Simulation summary

According to PBEsol, CdSnS2 (space group No. 187) (remark: without LO-TO splitting) has a top optical phonon of 226 cm⁻¹.

According to PET-OMAD-S (machine-learned potential), LiMgAgSn (space group No. 216) (remark: without LO-TO splitting) has a top optical phonon of 298 cm⁻¹.